First-principles data

compound  theory  work of separation W_sep [J m-2]  shortest distance across the interface [Å]  dipole potential step across the interface [eV]
SrBi2O4 (100) covered by cubic cadmium selenide (110)  r2SCAN+rVV10  0.388  2.39  1.76